formula  symmetry  case  method  remark  result  expt.
rhombohedral K2Ni3SnF12  R-3m, No. 166  -  PBE+U  -  net spin moment 0.11 μB/atom  -
Y2InGaO6  P-6m2  +2% uniaxial strain along [11-20], other dimensions held  PBE0@PBE  -  calculated Eg 4.57 eV  -
rhombohedral ordered PbS0.5Se0.5  R-3m, No. 166  -1.2% isotropic strain within the (10-10) plane  PBE  -  mean atomic volume 28.2 Å³ per atom  -
trigonal ordered Sn0.25Si0.25Ge0.5  P3m1, No. 156  -  PBE  without LO-TO splitting  top zone-centre optical mode 363 cm⁻¹  -
tetragonal perovskite barium titanate  -  under uniaxial strain of -2% in the [100] direction  LDA  -  calculated minimum direct band gap 2.190 eV  unstrained BaTiO3 (tetragonal, P4mm): smallest direct gap = 3.05 eV (single crystal, 298 K, from k^2 extrapolation, optical absorption edge)
orthorhombic AlTaO4 (aluminum tantalate)  Cmmm, No. 65  -  PBEsol  -  formation energy -2.98 eV per atom  -
tetragonal Ag2GaFeTe4  I-4, No. 82  -  PET-OMat-S (machine-learned potential)  -  mean atomic volume 30.7 Å³ per atom  -
ZrSSe  -  sheet  PBE  -  ionization energy 5.86 eV  -
Hf3MoN4  Cmmm  -  PET-MAD-S 1.6 (machine-learned potential)  -  formation energy -1.53 eV per atom  -
rhombohedral Mg4Zn3O7  R3m, No. 160  -  PBE  -  cell parameter a 3.033 Å; lattice constant c 51.91 Å; ρ 4.882 g/cm³; mean NN distance 2.134 Å  -
fluorite-type strontium chloride  Fm-3m, No. 225  -1% isotropic strain within the (001) plane  PBEsol  -  hole effective mass (harmonic mean over directions) 0.982 mₑ; strain energy 1.465 meV atom⁻¹; direction-averaged in-plane stress σip (positive for tension) -0.845 GPa  -
ordered Sn0.5Si0.5S0.5Se1.5  -  sheet  revPBE  doubtful  CBM depth below vacuum 5.55 eV  -
W3Re7  P3m1  -  r2SCAN  -  calculated Eg 0.00 eV  -
orthorhombic Ca3Ga8  Immm, No. 71  -  PET-OMat-S (machine-learned potential)  -  formation energy -0.43 eV per atom  -
tetragonal PtNi2  I4/mmm, No. 139  -  WC  -  net spin moment 0.50 μB/atom  -
orthorhombic MnFePtPd  Cmmm, No. 65  +2% isotropic strain within the (001) plane  SevenNet-0 (machine-learned potential)  doubtful: it relaxed to a cell whose proportions differ from the given one's by over 8%  strain energy 13.57 meV atom⁻¹; direction-averaged in-plane stress σip (positive for tension) 7.464 GPa  -